Task: estimate the PBEsol result for the (010) surface of Bi2Te2Se [P21/m] (4.3 Å film).
Answer: surface energy 0.22 J/m2

Q: What does PBEsol give for a (101)-oriented surface of Mo3Ta [P4/nmm] (9.2 Å slab)?
A: The surface energy is 3.64 J/m2.

Q: What does r2SCAN give for a (11-20)-oriented surface of CuYSi [P-6m2] (4.1 Å slab)?
A: The surface energy is 1.63 J/m2.

Task: estimate the HSEsol result for a (11-20)-oriented surface of V4N2PAs [P-6m2] (4.5 Å slab) (remark: doubtful: it includes the strain energy of another functional's geometry).
Answer: surface energy 1.74 J/m2

Task: estimate the PET-MAD-S 1.6 (machine-learned potential) result for the (010) surface of Pb6S2SeTe3 [C2/m] (6.6 Å film).
Answer: surface energy 0.53 J/m2

Task: estimate the r2SCAN+rVV10 result for a (100)-oriented surface of Cu2PtMn [I4/mmm] (3.7 Å slab) (remark: doubtful: it includes the strain energy of another functional's geometry).
Answer: surface energy 2.04 J/m2

Task: estimate the MS-B86bl result for a (010)-oriented surface of Cu2Mg2Ca [C2/m] (8.1 Å slab) (remark: doubtful: it includes the strain energy of another functional's geometry).
Answer: surface energy 0.87 J/m2

Task: estimate the SevenNet-0 (machine-learned potential) result for the (100) surface of InGa2P2Sb [Imm2] (8.1 Å film).
Answer: surface energy 0.45 J/m2

Task: estimate the r2SCAN result for a (10-11)-oriented surface of CaSr8Ba6 [R-3] (8.6 Å slab).
Answer: surface energy 0.35 J/m2

Task: estimate the r2SCAN+D3(BJ) result for a (11-20)-oriented surface of Sc2MgO [R3m] (6.4 Å slab).
Answer: surface energy 1.37 J/m2

Q: What does r2SCAN+SOC give for a (10-11)-oriented surface of BaSi2 [P6/mmm] (17.3 Å slab) (remark: doubtful: the reference from which the result counts may be unsound)?
A: The surface energy is 0.33 J/m2.

Task: estimate the PBEsol result for the (110) surface of Fe2CoNi4 [I4/mmm] (7.0 Å film).
Answer: surface energy 2.71 J/m2